{"compound": "RuMo4", "space_group": "I4/mmm", "system": "at 4.5 GPa", "method": "GGA-PBEsol", "DOS near EF (about ±0.2 eV) [states/eV per atom]": 0.854}
{"compound": "orthorhombic Ta2NbN3", "space_group": "Imm2", "system": "-2.25% strain applied along the [010] axis", "method": "GGA-PBEsol", "V/N [Å3/atom]": 10.5}
{"compound": "rhombohedral Cs4BiTaCl12", "space_group": "R-3m", "system": "biaxially strained by -0.5% in the (0001) plane", "method": "PET-MAD-S 1.6+D3(BJ) (machine-learned potential)", "energy difference ΔE with respect to the unstrained lattice [meV atom⁻¹]": 0.110, "mean in-plane stress σ∥ (positive = tensile) [GPa]": -0.117}
{"compound": "cubic Si5C3", "space_group": "P-43m", "system": "under biaxial strain of +3% in the (001) plane, other dimensions fixed", "method": "GGA-PBE", "energy difference ΔE with respect to the unstrained lattice [meV atom⁻¹]": 23.61, "mean in-plane stress σ∥ (positive = tensile) [GPa]": 9.880}
{"compound": "tetragonal Pb2CuTeO6", "space_group": "I4/m", "system": "under biaxial strain of +2% in the (001) plane, other dimensions fixed", "method": "r²SCAN+rVV10", "magnetic moment per atom [μB per atom]": 0.10}
{"compound": "tetragonal MoHfCN", "space_group": "P4/mmm", "method": "GGA-PBEsol", "formation energy per atom [eV/atom]": -0.75}
{"compound": "GaN (gallium nitride)", "expt.": "static permittivity 9 (300 K)", "method": "GGA-PBE", "static dielectric constant ε0": 10.9}
{"compound": "wurtzite H4NF", "method": "DFT-LDA", "calculated minimum direct band gap [eV]": 6.375}
{"compound": "monoclinic Ga2PAs", "space_group": "Cm", "system": "biaxially strained by -2% in the (100) plane", "method": "r²SCAN", "a-axis lattice constant [Å]": 13.10, "b-axis lattice constant [Å]": 3.851, "lattice parameter c [Å]": 10.89, "volumetric mass density [g cm⁻³]": 4.891, "avg. NN distance rNN [Å]": 2.360, "shortest center-to-vertex distance in the P coordination polyhedron [Å]": 2.339}
{"compound": "TaSnSe4", "system": "ultrathin sheet, uniaxially strained by +1.5% along a shortest lattice vector", "method": "GGA-PBEsol", "resulting in-plane strain in the transverse direction [%]": -0.313}
{"compound": "monoclinic In2GaAlAs4", "space_group": "Cm", "system": "keeping the In2GaAlP4 lattice", "method": "GGA-PBEsol", "remark": "without LO-TO splitting", "maximum zone-center phonon frequency (no LO-TO splitting) [cm⁻¹]": 402}
{"compound": "monoclinic Bi4Se3Te3", "space_group": "Pm", "method": "SevenNet-0+D3(BJ) (machine-learned potential)", "V/N [Å3/atom]": 29.5}